First-principles data

r2SCAN run on wurtzite AlN (No. 186), aluminum self-interstitial, minimum-energy configuration at every charge state (remark: not checked against measurements) finished: lowest principal value of the elastic dipole (positive if it expands the crystal) (charge +1, Fermi level at the valence band top) = 8.1 eV, middle principal value of the elastic dipole (positive if it expands the crystal) (charge +1, Fermi level at the valence band top) = 15.6 eV, highest principal value of the elastic dipole (positive if it expands the crystal) (charge +1, Fermi level at the valence band top) = 43.1 eV
rev-vdW-DF2 run on HfO2(-111) (monoclinic, hydroxylated, terminal OH 2.3/nm², bridging OH 2.3/nm²), band of the bend of OH bonded to two Hf (the 3rd highest in wavenumber of 5 such; one mode per cell) at the reacting site after the step O-H* + HfCl4 → O-HfCl3* + HCl, lateral cell size 1.3 nm² (remark: not checked against measurements; the product may have lower forms) finished: infrared intensity (per cell, field normal to the surface) = 64 km/mol
HSE06 run on zinc-blende GaSb (F-43m), B on Ga's site, neutral finished: distance from B to Sb (the 4 nearest Sb) = 2.36 Å, stretching force constant between B and Sb (the 4 nearest Sb) = 4.4 eV/Å²
r²SCAN on r²SCAN+rVV10 geometries run on clean (110)-oriented RuAl surface, reacted SiH3(NMe2) (split into C2H7NSi (on Al and Ru) and 2 × H (on Ru)), adsorption density 1.00 nm⁻² (remark: other products may be lower) finished: work function with the adsorbate = 4.19 eV
r²SCAN ΔSCF on r²SCAN+rVV10 geometries run on dehydrated a-SiO2 surface carrying free OH groups (1.4 per nm²) alongside strained, exposed Si atoms, Si atom (bonded to O and 3 C) of intact adsorbed SiMe3(OEt), adsorption density 0.69 nm⁻² (remark: its lab check passed, but had no case like this; one small patch, and a learned potential made the glass; the surface is metastable, as it has a lower form) finished: core-level Si 2p3/2 binding energy (from the vacuum level of the adsorbate-free surface, calibrated to one measured line) = 107.54 eV, core-level Si 2p3/2 binding-energy shift (relative to the substrate's own line) = -1.28 eV, initial-state part of the Si 2p3/2 shift (relative to the substrate's own line) = -1.02 eV, final-state (screening) part of the Si 2p3/2 shift (relative to the substrate's own line) = -0.26 eV
rev-vdW-DF2 run on decomposition of chemisorbed or physisorbed Ti(NH)I2 to surface-bound Ti(NH)I and I on N/Ti-terminated TiN(100) (remark: this method puts whole depositions too far uphill) finished: reaction energy (each species adsorbed separately) = 0.84 eV
RPBE on rescaled PBEsol geometries run on WSi2, step edge parallel to [1-10] between (110) terraces, C11b structure, unreconstructed, one layer high, from the vicinal (1 1 -1) surface with terraces 7.8 Å wide, third lowest-energy edge termination in PBEsol at midway chemical potentials, whose least coordinated atom is W with 5 neighbours, with 1 fewer Si atom per period than the crystal and its terraces would have (remark: such dipoles came out smaller than the few measured ones) finished: step dipole moment per period (positive if it lowers the work function) = 0.404 D
HSE06 ΔSCF on r²SCAN+rVV10 geometries run on am-InGaZnO4 with a surface OH concentration of 6.9 per nm², Si atom (in Cl4Si2; bonded to 3 Cl and Si) of the adsorbed product of the step O-H* + O-Si(SiCl3)Cl2* → (O)2Si(SiCl3)Cl* + HCl (earlier: Si2Cl6 binds at O-H and loses Cl as HCl; SiCl3 = trichlorosilyl), adsorption density 0.86 nm⁻² (remark: its lab check passed, but had no case like this; one small patch, and a learned potential made the glass; the surface is metastable, as it has a lower form; the product may have lower forms) finished: core-level Si 2p3/2 binding energy (from the vacuum level of the adsorbate-free surface, calibrated to one measured line) = 107.97 eV
rev-vdW-DF2 run on the reaction SiF2CH3* → SiFCH3* + F* on Si-terminated NiSi2(111) (remark: this method missed its lab check) finished: activation barrier from the adsorbed reactant = 0.93 eV
r2SCAN run on zincblende InP, phosphorus vacancy defect, minimum-energy configuration at every charge state finished: isotropic principal value of the elastic dipole (positive if it expands the crystal) (charge +3, Fermi level at the valence band top) = 12.2 eV
ωB97M-V/C-PCM//B3LYP-D4 run on breaking of the Si-O bond of Si(OH)3-OH with HF as the aqueous etchant, plus 3 explicit H2O, etchant conc. 1 M, proceeding associatively on a path other than the lowest found (remark: this method missed its lab check) finished: Gibbs energy barrier at 25 °C (largest rise from the reactants or any minimum reached first) = 77.7 kJ/mol
scalar-relativistic ωB97M-V run on rhodium–hafnium neutral-atom pair in isolation, ΔE = E_pair − ΣE_atom, lowest electronic state identified (remark: not checked against measurements) finished: interaction energy (0.35 Å apart) = 10750.1 eV, interaction energy (0.4 Å apart) = 7343.1 eV, interaction energy (0.45 Å apart) = 5108.2 eV, interaction energy (0.5 Å apart) = 3581.7 eV, interaction energy (0.6 Å apart) = 1894.5 eV, interaction energy (0.7 Å apart) = 1073.2 eV